First-principles data

Compound	Functional	Remark	Thermochemical threshold energy at 0 K [eV]
the gas-phase dissociative ionization e⁻ + CH3F → CH2F⁺ + H + 2 e⁻	B2GP-PLYP-D3(BJ)//ωB97X-D3(BJ)	this method's mean absolute error is over its lab check's limit	13.21